With PBEsol, we obtain for a nanosheet of ReNbMo$_{2}$S$_{8}$ an ionization potential of 5.93 eV.
Calculations on Cd$_{2}$TeSe (Pmc2$_{1}$) with PBEsol yield an energy of mixing from CdTe and CdSe in the P63mc structure of 9.123 meV/atom.
Calculations on the (010) surface of HgP4 (P21/c) (10.4 Å film) with PBEsol yield a surface energy of 0.64 J/m2.
Calculations on Ga$_{2}$AlIn$_{3}$Se$_{6}$ (Cm) with PBEsol+D3(BJ) (remark: doubtful: it relaxed to a cell whose proportions differ from the given one's by over 8%) yield an electron effective mass of 0.23 m_e.
With PBE, we obtain for the (100) surface of Hf4CP4 (I4/mmm) (9.1 Å film) an ionization potential of 4.57 eV.
Experiment gives VO2 (P21/c) a work function of 4.81 eV. With PBE, we obtain for the (001) facet of rutile VO$_{2}$ (P4$_{2}$/mnm) (5.6 Å film) a work function of 4.94 eV.
With r2SCAN, we obtain for a neutral N interstitial in YB$_{6}$ (Pm-3m) (28-atom cell, Y-rich) a formation energy of 1.28 eV.
Calculations on GeSb$_{2}$Se$_{2}$Te$_{2}$ (R3m) with rev-vdW-DF2 (remark: doubtful: the gap is so narrow that the bands may be inverted) yield an electron effective mass of 0.12 m_e.
With PBE, we obtain for the (0001) surface of Zr3N2 (R-3c) (5.2 Å film) a surface energy of 2.30 J/m2.
Calculations on the (101) facet of tetragonal GeO$_{2}$ (4.8 Å film) with rigid-ion Morse (force field) yield a surface energy of 2.00 J/m2.
Calculations on the (001) facet of Co$_{2}$GeSi (P2$_{1}$) (4.6 Å film) with PBE yield a work function of 4.59 eV.
With rVV10, we obtain for As substituting for Te (6-fold site) in Sb2Te3 (R-3m) (16.7% As) a theoretical gap between filled and empty levels of 0.000 eV.